Computed values

According to MS-PBEl, a neutral Ag antisite on the Cu site in Ag-Cu-Sn compound AgCu4Sn [F-43m] (24-atom cell) has a density of states within about 0.4 eV of the Fermi level of 0.361 states/eV per atom.